Simulation summary

a-InGaZnO (In:Ga:Zn = 1:4:1), O atom (bonded to 3 Ga; to 3 Ga and 1 Zn without the defect; 2.40 Å from the defect) at an O vacancy (charge +2; the missing O was bonded to 3 Ga; nearest metals Ga at 1.6 Å, Ga at 2.3 Å, Ga at 3.0 Å, Ga at 3.2 Å and Ga at 3.3 Å) by DFT (r2SCAN) (remark: such values missed their lab check; a learned potential made the glass; includes a lasting rearrangement of the glass) -> ¹⁷O C_Q 5.95 MHz, electric field gradient asymmetry parameter 0.46
amorphous Ga-Zn oxide (Ga:Zn = 1:5), O atom (bonded to 4 Zn; 2.80 Å from the defect) at an O vacancy (charge +2; the missing O was bonded to 1 Ga and 2 Zn; nearest metals Zn at 1.8 Å, Zn at 1.8 Å, Ga at 2.9 Å, Zn at 3.1 Å and Zn at 3.5 Å) by DFT (r2SCAN) (remark: such values missed their lab check; a learned potential made the glass) -> ¹⁷O C_Q -2.43 MHz, electric field gradient asymmetry parameter 0.70
a-InGaZnO (In:Ga:Zn = 10:1:1), O atom (bonded to 4 In; 3.41 Å from the defect) (the lower in coupling of 2 such) at an O vacancy (charge +2; the missing O was bonded to 2 In and 1 Zn; nearest metals Zn at 2.2 Å, In at 2.3 Å, In at 2.9 Å, Ga at 3.0 Å and In at 3.6 Å) by LAK on r2SCAN geometries (remark: such values missed their lab check; a learned potential made the glass) -> ¹⁷O C_Q 0.90 MHz
amorphous gallium zinc oxide with an atomic Ga:Zn ratio of 2:1, O atom (bonded to 3 Ga; 3.80 Å from the defect) at interstitial H (charge -1; as a hydroxyl; nearest metals Ga at 2.4 Å, Ga at 2.6 Å, Ga at 2.9 Å, Zn at 3.0 Å and Ga at 3.1 Å) by DFT (r2SCAN) (remark: such values missed their lab check; a learned potential made the glass; metals trap two of the electrons) -> ¹⁷O C_Q 5.86 MHz, electric field gradient asymmetry parameter 0.28
a-InGaZnO (In:Ga:Zn = 1:1:4), O atom (bonded to 1 Ga and 2 Zn; 1.71 Å from the defect) at an O vacancy holding two H (charge +2; as one H on metal and a hydroxyl; the missing O was bonded to 2 In and 2 Zn; nearest metals In at 1.9 Å, Zn at 2.1 Å, Zn at 2.2 Å, Ga at 3.1 Å and In at 3.2 Å) by HSE06 on r2SCAN geometries (remark: such values missed their lab check; a learned potential made the glass) -> ¹⁷O C_Q 4.91 MHz
amorphous In-Ga-Zn oxide (In:Ga:Zn = 3:2:1), O atom (bonded to 1 In, 1 Ga and 1 Zn; 3.23 Å from the defect) at an O vacancy (charge 0; the missing O was bonded to 2 In and 2 Ga; nearest metals Ga at 1.7 Å, Ga at 1.8 Å, In at 2.0 Å, In at 2.4 Å and In at 3.5 Å) by DFT (r2SCAN) (remark: such values missed their lab check; a learned potential made the glass; includes a lasting rearrangement of the glass) -> ¹⁷O C_Q 4.66 MHz, electric field gradient asymmetry parameter 0.36
a-InGaZnO$_{4}$ obtained at a quenching rate of 270 K ps⁻¹, O atom (bonded to 3 In; 3.01 Å from the defect) at an O vacancy with one H 2.3 Å away (charge -1; as H on metal; the missing O was bonded to 2 In and 2 Zn; the metals nearest to the vacant site are Zn at 1.6 Å, In at 1.8 Å, Zn at 1.9 Å, In at 2.3 Å and Ga at 3.4 Å) by LAK on r2SCAN geometries (remark: such values missed their lab check; a learned potential made the glass; it may ionize in a larger cell; metals trap two of the electrons, and in HSE06 such forms are almost never as stable as charge +1) -> ¹⁷O C_Q 5.87 MHz
a-InGaZnO (In:Ga:Zn = 1:2:1), O atom (bonded to 1 In and 2 Ga; 2.88 Å from the defect) at an O vacancy holding two H (charge 0; as two H on metals; the missing O was bonded to 2 Ga and 1 Zn; nearest metals Ga at 1.7 Å, Zn at 2.6 Å, Ga at 2.6 Å, Ga at 3.1 Å and Ga at 3.1 Å) by HSE06 on r2SCAN geometries (remark: such values missed their lab check; a learned potential made the glass; includes a lasting rearrangement of the glass) -> ¹⁷O C_Q 5.47 MHz
a-InGaZnO (In:Ga:Zn = 2:1:1), O atom (bonded to 3 In; 2.73 Å from the defect) at an O vacancy with one H 2.6 Å away (charge -1; as H on metal; the missing O was bonded to 3 In; the metals nearest to the vacant site are In at 1.7 Å, In at 1.8 Å, In at 2.3 Å, In at 3.1 Å and Ga at 3.4 Å) by DFT (r2SCAN) (remark: such values missed their lab check; a learned potential made the glass; it may ionize in a larger cell; metals trap two of the electrons, and in HSE06 such forms are almost never as stable as charge +1) -> ¹⁷O C_Q 2.65 MHz, electric field gradient asymmetry parameter 0.21
a-InGaZnO (In:Ga:Zn = 5:1:3), O atom (bonded to 3 In and 1 Ga; 3.04 Å from the defect) at an O vacancy holding two H (charge +2; as one H on metal and a hydroxyl; the missing O was bonded to 2 In and 2 Zn; nearest metals In at 1.9 Å, Zn at 2.1 Å, Zn at 2.2 Å, In at 2.6 Å and Zn at 3.7 Å) by HSE06 on r2SCAN geometries (remark: such values missed their lab check; a learned potential made the glass) -> ¹⁷O C_Q -1.61 MHz
amorphous In-Zn oxide (In:Zn = 2:1), O atom (bonded to 3 In and 1 Zn at 1.98 to 2.26 Å), defect-free, quenched sample 3 by HSE06 on r2SCAN geometries (remark: such values missed their lab check; a learned potential made the glass) -> ¹⁷O C_Q 1.91 MHz
amorphous indium zinc oxide with an atomic In:Zn ratio of 1:2, O atom (bonded to 4 In; 3.10 Å from the defect) at an O vacancy holding one H (charge -1; as H on metal; the missing O was bonded to 3 In and 1 Zn; nearest metals In at 2.2 Å, In at 2.2 Å, Zn at 2.3 Å, In at 2.3 Å and In at 3.1 Å) by HSE06 on r2SCAN geometries (remark: such values missed their lab check; a learned potential made the glass; it may ionize in a larger cell; metals trap two of the electrons, and in HSE06 such forms are almost never as stable as charge +1) -> ¹⁷O C_Q 4.98 MHz
a-InGaZnO (In:Ga:Zn = 1:1:2), O atom (bonded to 1 In and 2 Zn; 3.38 Å from the defect) at an O vacancy holding one H (charge -1; as H on metal; the missing O was bonded to 1 In and 3 Zn; nearest metals Zn at 1.7 Å, In at 1.8 Å, Zn at 2.2 Å, Zn at 2.5 Å and Zn at 3.5 Å) by LAK on r2SCAN geometries (remark: such values missed their lab check; a learned potential made the glass; it may ionize in a larger cell; metals trap two of the electrons, and in HSE06 such forms are almost never as stable as charge +1) -> ¹⁷O C_Q 4.25 MHz
amorphous gallium zinc oxide with an atomic Ga:Zn ratio of 1:1, O atom (neighbours Zn at 1.94 Å (which has 4 O), Ga at 1.98 Å (6 O), Zn at 2.07 Å (5 O), Ga at 2.11 Å (5 O); 2.52 Å from the defect) at interstitial H (charge -1; as H on metal; nearest metals Ga at 1.6 Å, Zn at 2.1 Å, Ga at 2.9 Å, Zn at 3.0 Å and Zn at 3.3 Å) by LAK on r2SCAN geometries (remark: such values missed their lab check; a learned potential made the glass; usually not the lowest form at this charge) -> ¹⁷O C_Q 2.45 MHz, electric field gradient asymmetry parameter 0.37
amorphous indium gallium oxide with an atomic In:Ga ratio of 3:1, O atom (bonded to 3 In; 3.38 Å from the defect) at an O vacancy holding two H (charge +2; as one H on metal and a hydroxyl; the missing O was bonded to 2 In and 2 Ga; nearest metals Ga at 1.8 Å, In at 2.4 Å, Ga at 2.4 Å, In at 2.4 Å and Ga at 3.4 Å) by HSE06 on r2SCAN geometries (remark: such values missed their lab check; a learned potential made the glass) -> ¹⁷O C_Q 5.06 MHz
amorphous In-Ga oxide (In:Ga = 1:2), O atom (bonded to 1 In and 2 Ga; 3.76 Å from the defect) at an O vacancy holding one H (charge -1; as H on metal; the missing O was bonded to 2 In and 2 Ga; nearest metals In at 1.8 Å, Ga at 2.0 Å, In at 2.1 Å, Ga at 2.5 Å and Ga at 3.7 Å) by HSE06 on r2SCAN geometries (remark: such values missed their lab check; a learned potential made the glass; metals trap two of the electrons, and in HSE06 such forms are almost never as stable as charge +1) -> ¹⁷O C_Q 5.46 MHz